| crystal | symmetry | system | theory | d(B–As) of the most stretched bond at shear strain γ = 17.5% [Å] | d(B–As) of the most stretched bond at shear strain γ = 21% [Å] | d(B–As) of the most stretched bond at shear strain γ = 24.5% [Å] | d(B–As) of the most stretched bond at shear strain γ = 28% [Å] | d(B–As) of the most stretched bond at shear strain γ = 31.5% [Å] | d(B–As) of the most stretched bond at shear strain γ = 35% [Å] |
|---|---|---|---|---|---|---|---|---|---|
| BAs | F-43m | under a constant hydrostatic pressure of 8 GPa, in shear on (111) along [11-2], other stresses relaxed, stress and strain counted from the hydrostatic state | r²SCAN | 2.083 | 2.091 | 2.099 | 2.107 | 2.117 | 2.128 |